Calculated properties

wurtzite aluminum nitride (space group P63mc, #186), N_Al, charge -1, spin 1/2, about Cs symmetry, nucleus: Al with 4 N at 1.87 to 1.95 Å, 2.33 Å from the atom with the most spin, mean of 2 alike; DFT-HSE06 (remark: the isotropic part lacks core polarization); isotropic hyperfine parameter a for ²⁷Al 12.0 MHz; axial hyperfine coupling constant b of ²⁷Al with A∥ = a + 2b 1.72 MHz
two-atom system of uncharged Ar and Mo in free space, lowest-energy state found, with respect to the isolated atoms; scalar-relativistic PBE0 (remark: not checked against measurements); pair potential V(r) at r = 0.25 Å 8145.8 eV; pair potential V(r) at r = 0.3 Å 5377.6 eV; pair potential V(r) at r = 0.35 Å 3751.4 eV; pair potential V(r) at r = 0.4 Å 2618.3 eV; pair potential V(r) at r = 0.45 Å 1867.3 eV; pair potential V(r) at r = 0.5 Å 1374.6 eV
CH3C(C)C(ads) → CH2C(C)C(ads) + H(ads) on the Ru(10-15) surface; harmonic transition-state theory on RPBE//rev-vdW-DF2; log₁₀ of the forward rate constant kf (s⁻¹) at 200 °C 6.2; log₁₀ of the forward rate constant kf (s⁻¹) at 300 °C 7.3; log₁₀ of the forward rate constant kf (s⁻¹) at 400 °C 8.1; log10(k_rev/s⁻¹) at 300 °C, per site at unit coverages 6.8
clean Mo(110), reaction MoCl5 → MoCl4* + Cl* at a full inhibitor layer of 2,2,6,6-tetramethyl-3,5-heptanedione (enol) (bound by Hthd → C11H19O2* + ½ H2; 1.3 per nm²), 1.54 nm² surface unit cell, gas-phase pressure of 10 Pa; transition-state theory on r2SCAN+rVV10 (remark: not checked against measurements; an upper limit; with estimated vibrations); base-10 logarithm of the reactive sticking coefficient, 400 °C 0.0